First-principles data

Q: What does ωB97X give for a S dopant on an O site (site 2 of 3) in monoclinic Sn3Sr2O8 (C2/m) (substituted fraction x = 1/16)?
A: The theoretical maximum bandgap in the neighbourhood of the Fermi energy is 8.305 eV and the theoretical HOMO-LUMO gap is 8.305 eV.

Experiment gives Y2O3 (Ia-3) a band gap of 5.6 eV (cubic).
Q: What does HSEsol give for cubic yttrium sesquioxide (Ia-3)?
A: The theoretical maximum bandgap in the neighbourhood of the Fermi energy is 5.522 eV and the theoretical HOMO-LUMO gap is 5.522 eV.

In the lab, undoped CuCrO2 (R-3m) shows a band gap of 3.2 eV.
Task: estimate the DD-RSH-CAM result for a neutral O monovacancy in orthorhombic copper(I) chromite (Cmcm) (32 atoms per supercell).
Answer: theoretical maximum bandgap in the neighbourhood of the Fermi energy 2.930 eV, theoretical HOMO-LUMO gap 2.930 eV, net magnetic moment of the simulation cell (spin only) 0.000 μ_B and maximum local spin moment 2.718 μ_B

Q: What does DFT (PBEsol) give for a Mn dopant on a Si site in K2NiF4-type calcium orthosilicate (substituted fraction x = 1/5)?
A: The theoretical maximum bandgap in the neighbourhood of the Fermi energy is 1.933 eV and the theoretical HOMO-LUMO gap is 1.933 eV.

Task: estimate the GW (G₀W₀@HSE06) result for neutral S on the Se site in monoclinic Zn2MgS2Se (Cm) (36 atoms per supercell).
Answer: theoretical maximum bandgap in the neighbourhood of the Fermi energy 3.835 eV and theoretical HOMO-LUMO gap 3.835 eV

Task: estimate the LC-ωPBE result for monoclinic GeSi2 (P21/m).
Answer: theoretical maximum bandgap in the neighbourhood of the Fermi energy 5.400 eV and theoretical HOMO-LUMO gap 5.400 eV

When undoped GaAs (phase not stated) is measured, the band gap is 1.42 eV (crystalline material).
Task: estimate the RS-DDH result for a W dopant on a Ga site in wurtzite gallium monoarsenide (P63mc) (substituted fraction x = 1/24) (remark: doubtful: the k-mesh, or the interpolation on it, may be too coarse).
Answer: theoretical maximum bandgap in the neighbourhood of the Fermi energy 0.934 eV, net magnetic moment of the simulation cell (spin only) 3 μ_B and maximum local spin moment 1.397 μ_B

Q: What does HSE03 give for a Co dopant on a Fe site in calcite-type iron(III) borate (R-3c) (substituted fraction x = 1/8) (remark: doubtful)?
A: The theoretical maximum bandgap in the neighbourhood of the Fermi energy is 2.144 eV and the theoretical HOMO-LUMO gap is 2.144 eV.

Task: estimate the DD-RSH-CAM result for triclinic cadmium diphosphate (P-1).
Answer: theoretical maximum bandgap in the neighbourhood of the Fermi energy 7.008 eV and theoretical HOMO-LUMO gap 7.008 eV

Task: estimate the PBEsol0 result for Ge substituting for Si in MgSnSi2O7 (C2) (1 in 6).
Answer: theoretical maximum bandgap in the neighbourhood of the Fermi energy 5.913 eV and theoretical HOMO-LUMO gap 5.913 eV

Task: estimate the B1WC result for rhombohedral Ga6InAs7 (R3).
Answer: theoretical maximum bandgap in the neighbourhood of the Fermi energy 1.081 eV and theoretical HOMO-LUMO gap 1.081 eV

Q: What does WC give for SnGe2Si7 (P1) (remark: doubtful)?
A: The theoretical maximum bandgap in the neighbourhood of the Fermi energy is 0.367 eV and the theoretical HOMO-LUMO gap is 0.367 eV.